[RPBE ΔSCF on r2SCAN+rVV10 geometries] clean cubic TaN(100) in a distorted geometry, surface Ta atom (bonded to 5 N, and to Si of the adsorbate; 0.6 Å below the adsorbate-free surface's top heavy atom) beside intact adsorbed Si2Cl6, coverage 0.65 per nm² (remark: its lab check passed, but had no case like this; the thin slab distorts; the surface is metastable, as it has a lower form; partly dissociated, with a bond stretched by over 18%; the slab is probably too thin, so it may be 0.4 eV off; its calibration, in a metal, may not carry over): Ta 4f7/2 core-level binding energy (CLBE, Fermi-level reference, aligned to one measured peak) = 23.64 eV